Computed values

According to optB88-vdW, Nb5Mo3C4 (space group Cm) has a density of states within about 0.4 eV of the Fermi level of 0.456 states/eV per atom.

According to LDA, TaSi5C6 (space group P3m1) has a density of states within about 0.4 eV of the Fermi level of 0.214 states/eV per atom.

According to PBEsol, Ta2Mo3Ni (space group R-3m) has a density of states within about 0.4 eV of the Fermi level of 1.074 states/eV per atom, a shear modulus (Hill average) of 77.22 GPa, a Young's modulus (Hill average) of 209.7 GPa, an elastic constant C11 of 369.5 GPa, an elastic constant C12 of 220.1 GPa and an elastic constant C13 of 156.2 GPa.

At the PBEsol level, La3Y3InGa2Ge3 (space group C2) (-3% biaxial strain in the (001) plane) shows a density of states within about 0.4 eV of the Fermi level of 0.711 states/eV per atom, an energy relative to the unstrained cell of 23.02 meV/atom and a mean in-plane stress, positive in tension of -5.139 GPa.

At the PBEsol level, ScBi5Ga2O2 (space group I4/mmm) shows a density of states within about 0.4 eV of the Fermi level of 0.529 states/eV per atom and a highest zone-centre vibration of the computed cell of 537.8 cm⁻¹.

According to WC, Ga5In3N6As2 (space group P3m1) has a density of states within about 0.4 eV of the Fermi level of 0.107 states/eV per atom.

At the SOGGA11 level, Ca3GaO (space group Pm-3m) shows a density of states within about 0.4 eV of the Fermi level of 0.570 states/eV per atom and a highest zone-centre vibration of the computed cell of 314.4 cm⁻¹.

According to r2SCAN, Pd9CdIn2 (space group P-3m1) has a density of states within about 0.4 eV of the Fermi level of 0.781 states/eV per atom, a highest zone-centre vibration of the computed cell of 196.5 cm⁻¹ and an energy of mixing from Pd3In and Pd3Cd in the Pm-3m structure of 0.189 meV/atom.

According to BEEF-vdW, Ti5MoN6 (space group P-62m) (on the lattice of W5MoN6) has a density of states within about 0.4 eV of the Fermi level of 0.452 states/eV per atom, a spin polarisation near the Fermi level of 5.21 % and a largest spin moment on one atom of 0.684 μB.

According to PBEsol, Ti4CuAgAl6 (space group C2/m) has a density of states within about 0.4 eV of the Fermi level of 0.527 states/eV per atom, a shear modulus (Hill average) of 72.23 GPa, a Young's modulus (Hill average) of 180.8 GPa, a highest zone-centre vibration of the computed cell of 368.0 cm⁻¹, an energy of mixing from Ti2AgAl3 and Ti2CuAl3 in the Cmmm structure of 5.148 meV/atom and a Poisson's ratio (Hill average) of 0.252.

At the HSE06 level, CoMnB (space group Fmmm) shows a density of states within about 0.4 eV of the Fermi level of 0.189 states/eV per atom, a spin polarisation near the Fermi level of -0.05 % and a largest spin moment on one atom of 3.521 μB.

At the HSE06 level, YCo2SiAs (space group Fmm2) shows a density of states within about 0.4 eV of the Fermi level of 0.245 states/eV per atom, a spin polarisation near the Fermi level of -4.77 % and a largest spin moment on one atom of 1.518 μB.

According to MS2, ordered Mg0.25Hg0.75Se (space group Pm-3m) has a density of states within about 0.4 eV of the Fermi level of 0.347 states/eV per atom.

According to r2SCAN, RuPt3 (space group Pm-3m) has a density of states within about 0.4 eV of the Fermi level of 1.403 states/eV per atom, a shear modulus (Hill average) of 113.1 GPa, a Young's modulus (Hill average) of 300.0 GPa, a highest zone-centre vibration of the computed cell of 193.6 cm⁻¹, a Poisson's ratio (Hill average) of 0.327 and a longitudinal speed of sound in a polycrystal of 4.790 km/s.

At the optB86b-vdW level, Co3Pt (space group Pm-3m) shows a density of states within about 0.4 eV of the Fermi level of 1.211 states/eV per atom, a spin polarisation near the Fermi level of -56.31 % and a largest spin moment on one atom of 1.707 μB.

At the HSEsol level, AlB2-type ScB2 (space group P6/mmm) shows a density of states within about 0.4 eV of the Fermi level of 0.226 states/eV per atom.

According to r2SCAN, Hf2TiRh9 (space group P-3m1) has a density of states within about 0.4 eV of the Fermi level of 0.842 states/eV per atom.

According to HSE06, PtSn (space group P2_13) (on the lattice of RhSn) has a density of states within about 0.4 eV of the Fermi level of 0.291 states/eV per atom.

At the MS0 level, Ta2Mn (space group I4/mcm) shows a density of states within about 0.4 eV of the Fermi level of 0.957 states/eV per atom, a spin polarisation near the Fermi level of -6.15 % and a largest spin moment on one atom of 1.482 μB.

At the r2SCAN level, Mg6Ga3Si2Ge (space group C2) (-1.6% biaxial strain in the (001) plane) shows a density of states within about 0.4 eV of the Fermi level of 0.177 states/eV per atom, an energy relative to the unstrained cell of 4.667 meV/atom and a mean in-plane stress, positive in tension of -2.443 GPa.

At the HSE06 level, Ga2B2N2SbAs (space group Cm) shows a density of states within about 0.4 eV of the Fermi level of 0.045 states/eV per atom and an energy of mixing from GaBNSb and GaBNAs in the P3m1 structure of 21.41 meV/atom.

At the HSE06 level, TiWCoPt (space group Pmmm) shows a density of states within about 0.4 eV of the Fermi level of 0.622 states/eV per atom.

According to PBEsol, Cu3Nb2O8 (space group P-1) (remark: not the ground state; doubtful: two programs disagree under PBEsol) has a density of states within about 0.4 eV of the Fermi level of 0.295 states/eV per atom.

According to PBEsol, Nb2C (space group P-3m1) has a density of states within about 0.4 eV of the Fermi level of 0.510 states/eV per atom and a highest zone-centre vibration of the computed cell of 648.7 cm⁻¹.

According to PBEsol, MgOsO4 (space group P2/c) has a density of states within about 0.4 eV of the Fermi level of 0.558 states/eV per atom, a shear modulus (Hill average) of 68.30 GPa, a Young's modulus (Hill average) of 176.6 GPa, a highest zone-centre vibration of the computed cell of 831.6 cm⁻¹, a Poisson's ratio (Hill average) of 0.293 and a longitudinal speed of sound in a polycrystal of 5.728 km/s.

At the vdW-DF2 level, ordered In2.5Ga0.5PBi2 (space group C2) shows a density of states within about 0.4 eV of the Fermi level of 0.213 states/eV per atom.

According to HSE06, Ni3AgAu2In6 (space group R-3) has a density of states within about 0.4 eV of the Fermi level of 0.366 states/eV per atom.

According to MS0, Ti3NbRu (space group R3m) has a density of states within about 0.4 eV of the Fermi level of 1.038 states/eV per atom and an energy of mixing from Ti4Ru and Nb4Ru in the R-3m structure of -2.990 meV/atom.

At the r2SCAN-L level, Hf5TiS6 (space group P-62m) (-1% biaxial strain in the (0001) plane) shows a density of states within about 0.4 eV of the Fermi level of 0.144 states/eV per atom, an energy relative to the unstrained cell of 3.232 meV/atom and a mean in-plane stress, positive in tension of -2.751 GPa.

According to HSE06, Cr2Ni3Pt3 (space group Fmmm) (remark: doubtful: the cell isn't fully relaxed) has a density of states within about 0.4 eV of the Fermi level of 0.421 states/eV per atom, a spin polarisation near the Fermi level of 29.75 %, a shear modulus (Hill average) of 64.86 GPa, a Young's modulus (Hill average) of 171.2 GPa, a highest zone-centre vibration of the computed cell of 263.0 cm⁻¹ and a largest spin moment on one atom of 3.600 μB.

At the HSE06 level, Ir2Co5NiGe4 (space group Fmm2) (remark: doubtful: the cell isn't fully relaxed) shows a density of states within about 0.4 eV of the Fermi level of 0.315 states/eV per atom, a spin polarisation near the Fermi level of -23.23 % and a largest spin moment on one atom of 1.985 μB.

At the PBEsol level, SnGeSi (space group P-1) shows a density of states within about 0.4 eV of the Fermi level of 0.074 states/eV per atom.